Relaxed structures from a DFT study of Ru(acac)3 adsorbed on Ru(10-15) precovered with 1.2 acac per nm²

They can include metastable forms and reference structures, such as a clean host or a free molecule. Learned potentials proposed many of the starting structures, and made any amorphous part.

A slab (C25H35O10Ru101, net moment 1 μB), relaxed in rev-vdW-DF2 with the first 50 atoms held:
171
Lattice="14.2115 0 0 -6.4626 11.9131 0 0 0 32.5" pbc="T T F"
Ru 7.378 0.919 6
Ru 6.086 3.301 6
Ru 4.793 5.684 6
Ru 3.501 8.067 6
Ru 2.208 10.449 6
Ru 0.273 0.148 6.134
Ru -1.02 2.53 6.134
Ru -2.312 4.913 6.134
Ru -3.605 7.296 6.134
Ru -4.897 9.678 6.134
Ru 4.793 1.058 6.803
Ru 3.501 3.441 6.803
Ru 2.208 5.824 6.803
Ru 0.916 8.206 6.803
Ru -0.377 10.589 6.803
Ru 11.899 0.287 6.937
Ru 10.607 2.67 6.937
Ru 9.314 5.053 6.937
Ru 8.022 7.435 6.937
Ru 6.729 9.818 6.937
Ru 2.208 1.198 7.607
Ru 0.916 3.581 7.607
Ru -0.377 5.963 7.607
Ru -1.669 8.346 7.607
Ru -2.962 10.729 7.607
Ru 9.314 0.427 7.741
Ru 8.022 2.81 7.741
Ru 6.729 5.192 7.741
Ru 5.437 7.575 7.741
Ru 4.144 9.957 7.741
Ru -0.377 1.338 8.411
Ru -1.669 3.72 8.411
Ru -2.962 6.103 8.411
Ru -4.254 8.485 8.411
Ru -5.547 10.868 8.411
Ru 6.729 0.567 8.544
Ru 5.437 2.949 8.544
Ru 4.144 5.332 8.544
Ru 2.852 7.714 8.544
Ru 1.559 10.097 8.544
Ru 11.25 1.477 9.214
Ru 9.957 3.86 9.214
Ru 8.665 6.242 9.214
Ru 7.372 8.625 9.214
Ru 6.08 11.008 9.214
Ru 4.144 0.706 9.348
Ru 2.852 3.089 9.348
Ru 1.559 5.471 9.348
Ru 0.267 7.854 9.348
Ru -1.026 10.237 9.348
Ru 8.673 1.622 10.026
Ru 7.374 4.003 10.019
Ru 6.089 6.385 10.011
Ru 4.793 8.766 10.019
Ru 3.509 11.153 10.023
Ru 1.57 0.85 10.121
Ru 0.275 3.232 10.121
Ru -1.015 5.615 10.118
Ru -2.303 7.998 10.117
Ru -3.6 10.38 10.116
Ru 6.07 1.756 10.773
Ru 4.79 4.134 10.796
Ru 3.494 6.522 10.791
Ru 2.204 8.903 10.777
Ru 0.913 11.288 10.77
Ru 13.171 0.973 10.934
Ru 11.876 3.369 10.944
Ru 8.012 10.503 10.945
Ru 10.593 5.756 10.953
Ru 9.305 8.123 10.956
Ru -0.395 9.035 11.643
Ru -1.694 11.429 11.632
Ru 3.493 1.883 11.668
Ru 9.282 3.494 11.726
Ru 2.178 4.264 11.655
Ru 8.002 5.886 11.706
Ru 0.895 6.657 11.66
Ru 6.707 8.263 11.72
Ru 5.41 10.638 11.749
Ru 10.571 1.11 11.752
Ru 0.866 2.016 12.338
Ru -0.437 4.398 12.341
Ru -1.688 6.799 12.327
Ru -2.982 9.173 12.323
Ru -4.3 11.534 12.335
Ru 7.964 1.257 12.465
Ru 6.657 3.587 12.489
Ru 5.39 6.005 12.471
Ru 4.073 8.378 12.477
Ru 2.849 10.774 12.455
Ru 12.583 2.185 13.086
Ru 11.297 4.585 13.119
Ru 8.715 9.36 13.119
Ru 7.411 11.739 13.088
Ru 4.182 3.847 13.229
Ru 2.917 6.173 13.226
Ru 10.028 6.98 13.155
Ru 5.446 1.43 13.334
Ru 1.551 8.534 13.301
Ru 0.322 10.943 13.287
O 10.17 5.457 14.735
O 8.824 7.932 14.729
H 8.99 3.048 15.036
H 6.124 8.177 15.005
H -2.456 10.425 15.101
O 5.394 0.781 15.192
C -0.558 11.432 15.208
O 1.398 8.958 15.309
H 3.842 9.691 15.419
C 1.751 10.213 15.446
C 0.883 11.344 15.394
H 7.842 0.394 15.546
C 9.189 5.098 15.515
C 7.984 7.306 15.505
H -1.084 9.357 15.561
H 3.546 11.454 15.57
C -1.515 10.361 15.668
C 9.183 3.666 15.937
C 8.166 5.974 15.905
C 6.768 8.074 15.903
C 3.186 10.455 15.855
H 7.043 9.093 16.216
H 10.175 3.378 16.318
H 7.402 5.56 16.562
H 8.412 3.457 16.688
H 6.196 7.572 16.693
H -1.748 10.533 16.735
H 3.24 10.368 16.955
H 10.182 0.975 18.206
H 8.621 0.263 18.722
C 9.396 0.996 18.978
H 8.961 2.006 18.968
H 1.35 0.279 20.093
C 10.017 0.729 20.327
H -0.946 5.517 20.593
H -5.712 10.606 20.597
H 2.492 10.812 20.57
O 10.839 1.633 20.72
C -5.261 11.539 20.966
C 3.217 11.477 21.036
H -4.289 11.315 21.418
O 13.313 0.561 21.451
C -0.946 5.544 21.693
C 0.261 0.292 21.934
O -1.416 3.252 21.89
H 0.093 5.389 22.019
H -1.29 6.529 22.028
C -1.811 4.43 22.222
H 2.595 9.23 22.261
C 3.714 11.092 22.292
Ru 11.885 1.56 22.435
C 3.216 9.826 22.939
C 11.268 4.724 22.995
O 4.578 11.737 22.989
H 11.071 5.777 23.193
C 0.677 0.558 23.251
H 4.072 9.226 23.28
O 10.406 2.525 23.383
H 1.69 0.258 23.513
C 10.349 3.8 23.523
H 2.628 10.083 23.833
H 8.238 3.924 23.867
O 12.913 1.569 24.15
C -0.091 1.142 24.27
C 9.17 4.288 24.324
H 9.138 5.381 24.389
H 9.218 3.866 25.338
H 1.53 0.965 25.705
C 0.487 1.299 25.652
H 0.426 2.353 25.961
H -0.114 0.718 26.366
